amorphous 2:3:1 indium-gallium-zinc oxide, O atom (bonded to 4 In; 2.83 Å from the defect) at an O vacancy (charge +2; the missing O was bonded to 2 In, 1 Ga and 1 Zn; nearest metals In at 2.3 Å, In at 2.6 Å, Zn at 2.7 Å, Ga at 2.7 Å and In at 3.4 Å) / LAK on r2SCAN geometries (remark: such values missed their lab check; a learned potential made the glass) / quadrupole coupling C_Q of ¹⁷O: -1.82 MHz
alpha-quartz O2Si, Ga_Si-Sn_Si pair, in its lowest form at each charge / HSE06 (remark: the pair may not be bound; not checked against measurements) / transition level above valence band (0/-1): 1.55 eV / pressure coefficient of the transition level's height above the valence band (0/-1): 23 meV/GPa / pressure coefficient of the transition level's depth below the conduction band (0/-1): 82 meV/GPa
β-Ga2O3 (C2/m), N_O-V_O pair, on the O site with 4 Ga neighbours at a mean 2.01 Å and the O site with 3 Ga neighbours at a mean 1.87 Å, net spin 1 μB at charge +2 and 0 μB at charge +1, in a metastable form at charge +1 / HSE06 / mass-weighted displacement ΔQ between the charge states (+2/+1): 2.17 amu^½ Å / largest displacement of an atom between the charge states (+2/+1): 0.20 Å
single-layer NbOCl2 with the NbOI2-type structure, at -1% biaxial strain, relaxed from a polar start / r²SCAN (remark: not checked against measurements) / theoretical band gap: 1.07 eV